* CaRhIn2 in #63: r2SCAN net magnetic moment μ 0.00 μB per atom